Simulation summary

r2SCAN+rVV10 on rescaled r2SCAN geometries gives O at an interstitial site (O_i) in Al3Sc (scandium trialuminide) (space group Pm-3m) (in equilibrium with H2O and H2 at 1 bar each, compound phases excluded) (remark: not checked against measurements; beyond the dilute limit, so only a formal value) a log10 of the equilibrium concentration of dissolved O in atoms per host atom at 100 °C of 9.4, a log10 of the equilibrium concentration of dissolved O in atoms per host atom at 400 °C of 4.4 and a log10 of the equilibrium concentration of dissolved O in atoms per host atom at 800 °C of 2.2. LDA predicts that rutile TiO2 with 1 Sc for Ti and 1 F for O in 8 formula units (lowest arrangement found, stress-free, space group Imm2, the ideal rutile cell's axes a ≤ b) (remark: the same calculation in PBEsol on the r2SCAN+rVV10 structure missed its lab check) has an ε∞,aa of 6.63, an ε∞ (E ∥ b) of 6.63 and an optical dielectric constant along the c axis of 7.62. rev-vdW-DF2 gives the reaction MoH2Cp2* + H* → MoH2(Cp)* + CpH* on Mo(321) (remark: this method missed its lab check; only an estimate, as no saddle converged) a barrier height from the separately adsorbed reactants of 1.69 eV. GGA-PBEsol gives an adsorbed Si atom on Si-terminated NiSi(011) (MnP structure) (most stable termination, unreconstructed) (remark: the same calculation in r2SCAN missed its lab check on pure metals' adatoms) an activation energy for migration along [100] of 0.79 eV and an activation energy for migration across [100] of 0.26 eV.